Compound	Space group	Theory	Remark	Result
Nb₃C₂	Cmcm	HISS	-	density of states within about 0.2 eV of the Fermi energy 0.304 states/eV per atom
Mn3Ni5	Cmmm	MEAM (force field)	doubtful: it relaxed to a cell whose proportions differ from the given one's by over 8%	incompressibility 167 GPa